InGa6P3Sb4 (Cm), neutral In-on-P antisite (In(P)) (site 2 of 3), 42-atom cell, from the pure elements by r2SCAN (remark: doubtful) -> formation energy 1.85 eV
Ca3AuSn3Ge2(10-10) slab (P-62m), 6.5 Å film by PET-OMAD-S (machine-learned potential) -> surface energy 0.60 J/m²
In6Al7 (R-3m) by r2SCAN -> DOS within ~0.4 eV of EF 0.379 states/eV per atom
Mg2Zn6SeS3Te4 (Fmm2) by PBEsol -> E_f -0.67 eV atom⁻¹
Sc3Ir2CoSn3 (P-62m), neutral Sc vacancy, 27-atom cell, from the pure elements by PET-OMat-S (machine-learned potential) -> formation energy 3.35 eV
Cs2TaI6 (Fm-3m), (111) surface, 13.1 Å film by LDA -> DOS within ~0.2 eV of EF 1.109 states/eV per atom
Hf4AlC2Sb (P-6m2) by SOGGA -> DOS within ~0.4 eV of EF 0.362 states/eV per atom
Cu2GeS2Se(010) slab (Imm2), 22.4 Å film by r2SCAN -> ionization potential (IP) 4.69 eV
KLiS(11-20) slab (P6_3/mmc), 6.2 Å film by r2SCAN+D3(BJ)-ATM -> EA 1.72 eV
SnPt3S4Se4 (P-3m1), S-site P (P(S)) (site 1 of 2), 1 in 16 by r2SCAN+D3(BJ) -> substitutional energy 0.50 eV
Ca4Ga2Al (R-3m), (0001) surface, 16.7 Å film by PBEsol -> surface energy 0.47 J/m²
IrAgCu6 (P4/mmm), Cd substituting for Ag, 1 in 4 by PBEsol -> substitutional energy -0.18 eV